## Y2BiSe (space group R-3m)
r2SCAN+rVV10 results
elastic constant (C11): 123 GPa
elastic constant (C12): 34.3 GPa
elastic constant (C13): 54.3 GPa
elastic constant (C33): 110 GPa
elastic constant (C44): 61.6 GPa
elastic constant (C14): 22.4 GPa

## WKF5 (space group C2/c, No. 15)
r2SCAN+U results
field gradient Vzz (K): -0.89 ×10²¹ V/m²
field gradient's asymmetry (K): 0.58
quadrupole coupling size (K): 1.30 MHz
highest NQR line (K): 0.684 MHz
field gradient Vzz (W): -8.81 ×10²¹ V/m²
field gradient's asymmetry (W): 0.22

## NaVO5P (space group P21/c, No. 14)
HSE06 results
calculated band gap: 2.98 eV

## C9H12N2O6 (space group P1, No. 1)
r2SCAN+rVV10 results
electrons per atom (filled shells, C 2p): 2.4
band centre from the valence band top (filled shells, C 2p): -5.71 eV
electrons per atom (filled shells, H 1s): 0.6
band centre from the valence band top (filled shells, H 1s): -6.13 eV
electrons per atom (filled shells, O 2p): 4.7
band centre from the valence band top (filled shells, O 2p): -3.79 eV

## Rb6PbBr8 (space group R-3)
r2SCAN+rVV10 results
hole mass (in the ab plane): 12 m_e
hole mass (along c): 47 m_e

## Zn9Au2Mg3 (space group Immm, No. 71)
r2SCAN results
electrons per atom (filled shells, Au 5d): 9.8
band centre from the Fermi level (filled shells, Au 5d): -5.31 eV
electrons per atom (filled shells, Zn 3d): 10
band centre from the Fermi level (filled shells, Zn 3d): -7.83 eV

## Pd3BaAs2 (space group C2/m, No. 12)
r2SCAN results
mean Bader basin volume (Ba): 25.9 Å³
mean Bader basin volume (Pd): 18.2 Å³
mean Bader basin volume (As): 20.6 Å³

## AlGaZn (space group I4mm, No. 107)
r2SCAN results
wavelength (dip in reflectance): 730 nm
reflectance (dip in reflectance): 84 %

## Sc2Se3 (space group P-31c, No. 163)
r2SCAN results
electron mass (in the ab plane): 1.0 m_e
electron mass (along c): 1.8 m_e

## NbTi4N5 (space group C2/m, No. 12)
r2SCAN results
resistivity times mean free path along worst axis: 8.79 ×10⁻¹⁶ Ω m²

## Mg4Y3 (space group P63/m, No. 176)
r2SCAN results
mean Bader charge (Mg): -0.36 e

## MnTi2 (space group I4/mmm, No. 139)
r2SCAN results
interband ε2 (3 eV): 25
interband ε2 (5 eV): 9.4

## VK2Te3O12 (space group R-3m, No. 166)
r2SCAN results
largest spin moment within a sphere: 0.73 μB

## CrO3 (space group Ama2, No. 40)
r2SCAN+rVV10 results
bulk modulus: 23 GPa

## Rh3VMg2 (space group Cmmm, No. 65)
r2SCAN results
mean Bader basin volume (Mg): 5.1 Å³
mean Bader basin volume (V): 9.4 Å³
mean Bader basin volume (Rh): 22.0 Å³

## La4GeBi2 (space group I-42d, No. 122)
r2SCAN+rVV10 results
remark: metallic, and in good metals electrons carry most of the heat
bulk over shear modulus: 1.77
longitudinal sound speed: 3.40 km/s
transverse sound speed: 1.93 km/s
mean sound speed: 2.14 km/s
Debye temperature: 200 K
minimum lattice thermal conductivity: 0.40 W/(m K)

## C8H20Cl5Hg2N (space group P-1, No. 2)
r2SCAN+rVV10 results
field gradient Vzz (N): -0.098 ×10²¹ V/m²
field gradient's asymmetry (N): 0.95
quadrupole coupling size (N): 0.048 MHz
highest NQR line (N): 0.048 MHz

## MoFeNi (space group C2/m)
r2SCAN results
shear modulus: 67.3 GPa
Young's modulus: 183 GPa
Poisson ratio: 0.36
density: 9.32 g/cm³
hydrostatic bulk modulus: 218 GPa
universal anisotropy index: 2.6

## Cu2MgCe2 (space group P4/mbm, No. 127)
r2SCAN results
field gradient Vzz (Mg): 0.66 ×10²¹ V/m²
field gradient's asymmetry (Mg): 0.03
quadrupole coupling size (Mg): 3.16 MHz
highest NQR line (Mg): 0.948 MHz
field gradient Vzz (Cu): 5.28 ×10²¹ V/m²
field gradient's asymmetry (Cu): 0.46

## BiZrSr (space group P4/nmm, No. 129)
r2SCAN+rVV10 results
field gradient Vzz (Sr): -2.34 ×10²¹ V/m²
field gradient's asymmetry (Sr): 0.00
quadrupole coupling size (Sr): 17.2 MHz
highest NQR line (Sr): 2.87 MHz
field gradient Vzz (Zr): 3.80 ×10²¹ V/m²
field gradient's asymmetry (Zr): 0.04

## AuLaSrSi3 (space group Fmmm, No. 69)
r2SCAN results
resistivity times mean free path along worst axis: 32.2 ×10⁻¹⁶ Ω m²

## Ca2Ag2Al3 (space group C2/m)
r2SCAN results
reflectance (450 nm): 59 %
reflectance (550 nm): 60 %
reflectance (633 nm): 61 %
reflectance (650 nm): 61 %

## C13H17NO4S (space group P21)
r2SCAN+rVV10 results
energy above hull: 227 meV/atom
cohesive energy: 4.65 eV/atom
density: 1.46 g/cm³

## InNi2Y6 (space group Immm, No. 71)
r2SCAN results
absorption of a small sphere in water (400 to 700 nm): 19 μm²/μm³
absorption of a small sphere in water (700 to 1350 nm): 5.2 μm²/μm³

## La5Ru3Ga2 (space group I213)
r2SCAN results
unscreened plasma energy of free electrons: 1.87 eV
lowest plasmon: 11.50 eV
sunlight absorbed by an opaque piece: 43 %
daylight through a 10 nm film: 17 %
mean interband ε2 from 800 to 2500 nm: 35

## Ca3AgAu3 (space group Imm2)
r2SCAN results
elastic constant (C44): 20.4 GPa
elastic constant (C55): 13.5 GPa
elastic constant (C66): 30.2 GPa

## Zr3ScC4 (space group P2/c, No. 13)
r2SCAN results
shear modulus: 144 GPa
Young's modulus: 352 GPa
Poisson ratio: 0.22
density: 5.86 g/cm³
hydrostatic bulk modulus: 210 GPa
universal anisotropy index: 0.01

## PtRh2YB (space group P4/mmm, No. 123)
r2SCAN results
remark: metallic, and in good metals electrons carry most of the heat
bulk over shear modulus: 2.46
longitudinal sound speed: 5.23 km/s
transverse sound speed: 2.68 km/s
mean sound speed: 3.01 km/s
Debye temperature: 364 K
minimum lattice thermal conductivity: 0.97 W/(m K)

## InLiRb2P2 (space group Ibam, No. 72)
r2SCAN+rVV10 shifted to the HSE06 gap results
refractive index at 589 nm (along a): 2.96
refractive index at 589 nm (along b): 2.80
refractive index at 589 nm (along c): 3.06

## Se2S (space group C2, No. 5)
r2SCAN+rVV10 results
volume: 26.1 Å³/atom

## Rb3Ho2YS6 (space group C2/m)
r2SCAN+rVV10 results
mean electron mass: 0.54 m_e

## Cu2As4S3Cl2 (space group P21/m)
r2SCAN+rVV10 shifted to the HSE06 gap results
calculated onset above band gap: 0.20 eV
onset of direct absorption at 10 per μm: 3.08 eV
direct absorption at 589 nm: 0.00 per μm
efficiency of an ideal solar cell 0.5 μm thick by direct absorption: 7.0 %